Crystal	Symmetry	Case	Functional	Result
Zr$_2$AuZn	I4/mmm	neutral Va$_\text{Zn}$, 32-atom host supercell, chemical potentials taken from the elemental phases	DFT-PBEsol	formation energy 1.94 eV
scrutinyite (lead(IV) oxide)	-	(010)-oriented surface, 14.8 Å thin film	r2SCAN+rVV10	electron affinity 7.23 eV